First-principles data

compound	case	theory	remark	result
dissociative attachment of a free electron to GeF$_{2}$(NH$_{2}$) (gas phase, products GeF(NH$_{2}$)⁻ and F)	-	ωB97M-V//ωB97X-D3(BJ)	not checked against measurements	thermodynamic threshold energy at 0 K 2.96 eV
the reaction Sc(Cp)* → Sc(cyclo[CCHCHCHCH])* + H* on Al/Sc-terminated Al3Sc(111) precovered with 13.8 Al per nm²	1.16 nm² cell	optB88-vdW//rev-vdW-DF2	the same calculation in rev-vdW-DF2 missed its lab check on clean surfaces' barriers; the surface itself rearranges	E$_{a}$ of the reverse step, with the products adsorbed apart as the reference 1.32 eV
SiH2Cl2 adsorbed on fluorinated rutile TiO2(110), with 5.2 terminal F and 5.2 bridging F per nm²	coverage 0.87 per nm², intact	HSE06-D3//r2SCAN+rVV10	not checked against measurements; depends on the slab's thickness; the surface is metastable, as it has a lower form; at best metastable, as a reacted form is lower in r2SCAN+rVV10	adsorption energy (negative if bound) -0.47 eV
Ru(EtCp)2 adsorbed on β-Si3N4(0001) with 6.0 OH and 6.0 NH per nm²	molecularly adsorbed at 0.67 per nm²	RPBE-D3//r2SCAN+rVV10	not checked against measurements; the surface is metastable, as it has a lower form	adsorption energy (negative if bound) -0.77 eV